Computed values

According to r2SCAN-D4//ωB97X-D3(BJ), the product complex of the gas-phase reaction MoOF4 + Si(OSiH3)3 → MoOF3 + SiF(OSiH3)3 (doublet; second reactant: a molecular model of an E′ centre, which is a threefold Si with an unpaired electron; surface modeled: silica) (remark: not checked against measurements) has a ΔH(298 K) relative to separated reactants of -293.4 kJ/mol. According to TASK, O-vacancy defect near the interface of an amorphous ZrO2 film on amorphous Al2O3 (site in the amorphous Al2O3 film, 4.2 Å off interface 2, CN = 3 (Al)) (remark: one site in one model; includes a wider rearrangement of the stack; a lower structure may be missing; the same calculation in HSE06 missed its lab check) has a +2/0 CTL referenced to the VBM of amorphous ZrO2 of 3.73 eV. According to rev-vdW-DF2, SiH2OCH(CH2N(CH3)2)(CH3)* on NiSi(111) (Ni/Si termination) (remark: this method missed its lab check) has a ΔE_form against gas-phase CH4, NH3, H2O, SiH4 and H2 of 2.16 eV. At the transition-state theory on r2SCAN+rVV10 level, the reaction O-H* + SiMe3(OEt) → O-SiMe3* + EtOH (first ligand exchange) on OH-terminated amorphous SiO2 (4.1 OH/nm²) (in-plane supercell area 1.45 nm²) (remark: this method missed its lab check on barriers; one patch of a glass that a learned potential made) shows a log10 k_ads→TS (k in s⁻¹) at 100 °C of -6.4, a log10 k_ads→TS (k in s⁻¹) at 200 °C of -2.6, a log10 k_ads→TS (k in s⁻¹) at 300 °C of -0.1 and a log10 k_ads→TS (k in s⁻¹) at 400 °C of 1.7.